WC run on L10 NiZn in P4/mmm finished: DOS near E_F (about ±0.2 eV) = 0.315 states/eV per atom
RPBE run on iron, (001)-oriented film, approx. thickness 7 Å, Co instead of the outermost Fe finished: DOS near E_F (about ±0.2 eV) = 0.948 states/eV per atom, spin polarisation of the electronic states near the Fermi level = -65.91 %, maximum site-projected spin moment = 2.673 μ_B
DFT (r2SCAN) run on HfTaN₂ in P6̄m2 finished: DOS near E_F (about ±0.2 eV) = 0.321 states/eV per atom, average band velocity magnitude at E_F = 4.969 10⁵ m/s
DFT-PBEsol run on tantalum diboride, (112̄0)-oriented film, approx. thickness 9 Å, Mn instead of the outermost Ta finished: DOS near E_F (about ±0.2 eV) = 0.269 states/eV per atom, spin polarisation of the electronic states near the Fermi level = 3.58 %, maximum site-projected spin moment = 2.515 μ_B
DFT (r2SCAN) run on NiAgCu₂ (110) surface in P4mm, 7.6 Å thick film finished: DOS near E_F (about ±0.2 eV) = 0.591 states/eV per atom
DFT-PBEsol run on TiSi, (001) film, about 10 Å thick, with C for the outermost Si finished: DOS near E_F (about ±0.2 eV) = 0.724 states/eV per atom
DFT-PBEsol run on molybdenum dioxide (001) surface in Fd3̄m, 6.1 Å thick film finished: DOS near E_F (about ±0.2 eV) = 0.354 states/eV per atom
r2SCAN+SOC run on ThRu₂B₂ (001) surface in Fddd, 7.5 Å thick film finished: DOS near E_F (about ±0.2 eV) = 0.558 states/eV per atom
DFT (r2SCAN) run on ZrSeTe in P3m1, 2D slab, 5 layers thick finished: DOS near E_F (about ±0.2 eV) = 0.185 states/eV per atom
DFT (r2SCAN) run on Si₄C (100) surface in I4̄m2, 5.3 Å thick film finished: DOS near E_F (about ±0.2 eV) = 0.401 states/eV per atom
DFT-PBEsol run on ordered NiGe₀.₅Si₀.₅ (100) surface in Pmn2₁, 8.4 Å thick film finished: DOS near E_F (about ±0.2 eV) = 0.469 states/eV per atom
r2SCAN+D4 run on Ga₂NAs in P3m1 finished: DOS near E_F (about ±0.2 eV) = 0.104 states/eV per atom